Computed values

With PBEsol, we obtain for a (0 1 0) slab of Cd2Hg3S3Se2 (Imm2) (slab thickness = 4.2 Å) an ionization potential of 5.5 eV. Calculations on a neutral Sn vacancy (V_Sn) in Rh5Sn (Cmmm) (Rh-rich limit, 36-atom supercell) with r2SCAN+D3(BJ)-ATM yield an energy of formation of 2.5 eV. With LDA, we obtain for a substitutional Mo impurity at the Zr site (Mo_Zr) (11-fold site) in Zr2Sn (P6_3/mmc) (1 of 24 replaced) a density of states N(E) averaged over approximately EF ± 0.4 eV of 0.753 states/eV per atom. Calculations on a neutral Au vacancy (V_Au) (next to 7 Au, 3 In and 2 Pd) in PdAu4In (C2/m) (cell size N_atoms = 36) with r²SCAN yield a density of states N(E) averaged over approximately EF ± 0.4 eV of 0.307 states/eV per atom.